- La2V2O3Se2 in I4/mmm, double counting: following, kelvin: 600: PBEsol+DMFT at 600 K, paramagnetic DMFT band gap in the paramagnetic phase 1.0 eV, maximum persistent local moment μ<sub>loc</sub> (one Cartesian component, paramagnetic DMFT) 2.8 μB, largest single-axis instantaneous local moment from dynamical mean-field theory 2.95 μB